## amorphous Al2O3 with 7.2 OH/nm², reaction O-H* + MoO2Cl2 → O-MoO2Cl* + HCl at a full inhibitor layer of benzotriazole (bound by benzotriazole + OH* → C6H4N3* + H2O; 3.6 per nm²), 1.11 nm² cell, gas at 10 Pa
transition-state theory on rev-vdW-DF2//r²SCAN+rVV10 results
remark: not checked against measurements; one patch of a glass that a learned potential made; the slab has a lower form; with estimated vibrations
activation energy for reaction out of the adsorbed state from the Arrhenius equation at 400 °C: 1.43 eV
log k (base 10, k in s⁻¹) for the surface reaction from the adsorbed state at 400 °C: 0.6
log10(k_−1/s⁻¹) for the reverse step at 400 °C: 9.2
Arrhenius desorption energy E_des of the gaseous product, T = 400 °C: 0.44 eV
log10 of the desorption rate constant of the gaseous product in s⁻¹ at 400 °C: 12.8
lg of the reactive collision probability at the surface at 400 °C: -13.8

## CH4 adsorbed on bare β-Mo2N(001), coverage 0.69 per nm², intact
r²SCAN+rVV10 results
remark: the surface is metastable, as it has a lower form
surface deformation energy: 0.02 eV
E(adsorbate in adsorbed geometry) − E(relaxed free adsorbate): 0.02 eV
adsorbate-surface interaction energy relative to the deformed fragments: -0.30 eV
ΔEc,nl on adsorption (nonlocal dispersion term): -0.16 eV
ΔE_ZPE on adsorption: 0.02 eV
maximum adsorbate vibrational wavenumber (harmonic approximation): 3161 cm^-1